Calculated properties

Within DFT-r2SCAN, Rh in Fm-3m (under isotropic tensile stress) is found to have a three times the bulk modulus (3B) of 842 GPa.
Within r²SCAN+SOC + a Boltzmann size-effect model, Al6Re in Cmcm (averaged over orientations, single crystal with fully diffuse surfaces) (remark: not checked against measurements; its bulk resistivity comes from a calculation that missed its lab check) is found to have a square-wire resistivity at 295 K and 5 nm linewidth of 124 μΩ cm, a square-wire resistivity at 295 K and 10 nm linewidth of 89.5 μΩ cm, a square-wire resistivity at 295 K and 20 nm linewidth of 72.4 μΩ cm and a square-wire resistivity at 295 K and 50 nm linewidth of 62.7 μΩ cm.
gaseous BrF3 (name: bromine trifluoride) was studied in ωB97X-D3(BJ), where its Br Hirshfeld charge equals 0.57 e, its lowest Hirshfeld (stockholder) charge at any one fluorine centre equals -0.24 e and its most positive stockholder (Hirshfeld) charge of any F atom equals -0.09 e.
Within optB88-vdW//r²SCAN+rVV10, the reaction Hf(OtBu)4 → Hf(OtBu)3* + OtBu* (Hf(OtBu)4 = tetrakis(tert-butoxo)hafnium) at a full inhibitor layer of 3-hexyne (bound by hexyne → C6H9* + ½ H2; 2.7 per nm²) on bare copper(111) (1.48 nm² supercell) (remark: not checked against measurements) is found to have an energy of the adsorbed products relative to the separated reactants of 2.49 eV.
the reaction 3 MoO2Br2(g) + 4 H2(g) → Mo(s) + 2 MoOBr3(g) + 4 H2O(g) was studied in r²SCAN+rVV10//rev-vdW-DF2 (remark: this method missed its lab check, putting depositions too far uphill), where its electronic reaction energy ΔE_r equals -0.14 eV, its reaction free energy at 200 °C with each gas at 1 bar equals 0.70 eV, its reaction free energy at 300 °C with each gas at 1 bar equals 0.72 eV and its reaction free energy at 400 °C with each gas at 1 bar equals 0.75 eV.
In-doped wurtzite AlN with In on 16.7% of cation sites ((0001) film, +1% biaxial strain, one Al40In8N48 SQS) was studied in DFT (LDA) (remark: not checked against measurements), where its κ_⊥ (static, perpendicular to c, fixed strain) equals 8.90 and its static dielectric constant parallel to c at constant strain, ε_∥^S equals 10.34.
Trichloro(propyl)silane adsorbed on amorphous Si3N4 with surface densities of 4.3 NH2 and 4.3 NH per nm² (1.16 nm² supercell, gas pressure 10 Pa) was studied in transition-state theory on r²SCAN+rVV10 (remark: not checked against measurements; one patch of a glass that a learned potential made; the slab has a lower form), where its log₁₀ of the equilibrium fractional surface coverage of the undissociated molecule at 250 °C, reactions excluded equals -7.7.
Slip by 1/2[1-10] on (110) in TiC in Fm-3m (under 2% compressive biaxial strain in the plane) was studied in RPBE on r²SCAN geometries (remark: not checked against measurements), where its γ_us (normal relaxation only) equals 2360 mJ/m².
Within CCSD(T)//PBE0-D3(BJ), the gas-phase reaction ZnEt2 + H2S → ZnEt(SH) + C2H6 (remark: not checked against measurements; the barrier from the reactants' complex may be much higher) is found to have a Δ‡H (one step, 298 K, from separated reactants) of 69.6 kJ mol⁻¹.
A Zn atom (neighbours O at 1.91, 1.97, 2.00 and 2.31 Å; nearest metal Ga at 2.82 Å; 2.06 Å from the defect) at an O vacancy (charge +1; the missing O was bonded to 2 Ga and 1 Zn; nearest metals Ga at 1.8 Å, Ga at 1.8 Å, Zn at 2.1 Å, Ga at 2.9 Å and Zn at 3.5 Å) in amorphous In-Ga-Zn-O (In:Ga:Zn = 1:3:2) was studied in LAK on r²SCAN geometries (remark: not checked against measurements; a learned potential made the glass; the isotropic part lacks core polarization; this form is never the stable one in HSE06), where its isotropic ⁶⁷Zn hyperfine coupling constant equals -15.7 MHz, its ⁶⁷Zn hyperfine principal value (smallest in magnitude) equals -7.5 MHz, its ⁶⁷Zn hyperfine coupling A_yy (intermediate-magnitude principal value) equals -19.4 MHz and its largest-magnitude principal value of the ⁶⁷Zn hyperfine tensor equals -20.2 MHz.
the gas-phase reaction Al(OH)2 → Al(OH) + OH was studied in a collision-limit estimate on PBE0-D3(BJ) (remark: not checked against measurements), where its upper limit of log10 k∞ (k∞ in s⁻¹) at 200 °C equals -19.3, its upper limit of log10 k∞ (k∞ in s⁻¹) at 300 °C equals -13.0 and its upper limit of log10 k∞ (k∞ in s⁻¹) at 400 °C equals -8.6.
the reaction of adsorbed Al(N(CH3)2) with adsorbed H to form adsorbed Al and adsorbed HN(CH3)2 on the Al/Sc-terminated Al3Sc(111) surface was studied in RPBE//rev-vdW-DF2 (remark: this method puts whole depositions too far uphill), where its surface reaction energy ΔE, each adsorbate in its own cell equals 0.30 eV.